PBEsol predicts that Co6Ru (001) (C2/m) (film 11.0 angstroms in thickness) has a mean distance to the nearest neighbour of 2.405 Å, a distance between the film's outermost nuclei of 9.962 Å and a shortest distance between two atoms of 2.373 Å.